DFT results

Task: estimate the LDA result for In$_{2}$TaNbO$_{8}$ (C2, monoclinic) (remark: doubtful: it includes the strain energy of another functional's geometry).
Answer: energy of mixing from InTaO4 and InNbO4 in the C2 structure 0.618 meV/atom

Q: What does HSE06 give for In$_{4}$TaNb$_{3}$O$_{16}$ (C2, monoclinic) (remark: doubtful: it includes the strain energy of another functional's geometry)?
A: The energy of mixing from InTaO4 and InNbO4 in the C2 structure is -0.141 meV/atom.